[r2SCAN meta-GGA] ZnV2O4 (R3m), neutral V-on-Zn antisite (6-fold site), 28-atom cell: average outward displacement of the defect's nearest neighbors = -0.065 Å, largest host-atom relaxation distance = 0.108 Å
[r2SCAN meta-GGA] ordered BaSe1.5S0.5 (P1, triclinic), neutral missing selenium atom (site 2 of 3), supercell of 36 atoms: average outward displacement of the defect's nearest neighbors = -0.793 Å, largest host-atom relaxation distance = 0.801 Å
[r2SCAN meta-GGA] Zr8Ge2C3N3 (P-3m1, trigonal), neutral missing zirconium atom (next to 6 N), supercell of 48 atoms: average outward displacement of the defect's nearest neighbors = 0.114 Å, largest host-atom relaxation distance = 0.117 Å
[r2SCAN meta-GGA] Y3Rh9Sn3Si2 (P-62m), neutral Rh vacancy (12-fold site), 34-atom cell: average outward displacement of the defect's nearest neighbors = -0.022 Å, largest host-atom relaxation distance = 0.104 Å
[DFT (PBEsol)] Zr3Co2Au (P4/mmm), neutral Zr vacancy (13-fold site), 24-atom cell: average outward displacement of the defect's nearest neighbors = -0.029 Å, largest host-atom relaxation distance = 0.412 Å
[r2SCAN meta-GGA] ordered YTe0.5Se0.5 (P4mm, tetragonal), neutral missing yttrium atom (next to 4 Se and 2 Te), supercell of 32 atoms: average outward displacement of the defect's nearest neighbors = 0.015 Å, largest host-atom relaxation distance = 0.084 Å
[r2SCAN meta-GGA] LiRhGa2 (Fm-3m), neutral Rh vacancy, 64-atom cell: average outward displacement of the defect's nearest neighbors = -0.091 Å, largest host-atom relaxation distance = 0.099 Å
[HSE06 hybrid DFT] Hg2Zn3S4Se (I-4m2, tetragonal), neutral antisite selenium on the mercury sublattice, supercell of 30 atoms: average outward displacement of the defect's nearest neighbors = 0.043 Å, largest host-atom relaxation distance = 0.369 Å
[r2SCAN meta-GGA] AgCu2VSe4 (P-42m), neutral Ag vacancy, 32-atom cell: average outward displacement of the defect's nearest neighbors = -0.145 Å, largest host-atom relaxation distance = 0.149 Å
[r2SCAN meta-GGA] MgHfNi4 (F-43m, cubic), neutral antisite nickel on the magnesium sublattice, supercell of 24 atoms: average outward displacement of the defect's nearest neighbors = -0.038 Å, largest host-atom relaxation distance = 0.164 Å
[r2SCAN+D3(BJ)] ScSb5Se3Te6 (P1, triclinic), neutral antisite scandium on the antimony sublattice (site 2 of 5), supercell of 30 atoms: average outward displacement of the defect's nearest neighbors = -0.156 Å, largest host-atom relaxation distance = 0.310 Å
[r2SCAN meta-GGA] TaMo4CN4 (P3m1), neutral Ta-on-Mo antisite (site 1 of 4), 40-atom cell: average outward displacement of the defect's nearest neighbors = -0.007 Å, largest host-atom relaxation distance = 0.026 Å